Calculated properties

La(H2PO2)3·H2O [P-1], (01-1) surface, ending in H over H, 2 H, P and O by r2SCAN+rVV10 -> outer atoms move out from slab middle (H) -0.03 Å
Al₀.₅Sc₀.₅F₃ [R3̄c, No. 167], random substitutional alloy by r²SCAN -> mixing energy 18.3 meV/atom, interaction parameter 0.292 eV per shared site, density 3.06 g/cm³, volume above Vegard's law -4.5 %
wurtzite AlN [P6₃mc, No. 186], silicon–zinc complex (Si_Al–Zn_Al) by PBE0 -> binding energy (positive if they attract) (Si_Al(+1) + Zn_Al(0) → Si_Al–Zn_Al(+1)) 0.17 eV, binding energy (positive if they attract) (Si_Al(+1) + Zn_Al(-1) → Si_Al–Zn_Al(0)) 0.65 eV
Ba₂ZnN₂ [I4/mmm, No. 139], barium monovacancy by HSE06 (remark: further charges may be stable) -> transition level above valence band (+2/-2) 0.76 eV, transition level below conduction band (+2/-2) 0.51 eV